low-density a-InGaZnO4 (ρ = 5.24 g/cm³), O atom (bonded to 1 In, 1 Ga and 1 Zn; 3.27 Å from the defect) at an O vacancy (charge 0; the missing O was bonded to 1 In, 1 Ga and 1 Zn; nearest metals Ga at 1.5 Å, Zn at 1.7 Å, In at 2.3 Å, Zn at 3.0 Å and Zn at 3.2 Å) by r2SCAN (remark: not checked against measurements; a learned potential made the glass; the structure isn't a minimum in HSE06; with the core hole its sign may differ) -> initial-state O 1s binding-energy shift (relative to its element's mean in the defect-free film) -0.48 eV, initial-state O 1s binding-energy shift (relative to the same atom without the defect) -0.06 eV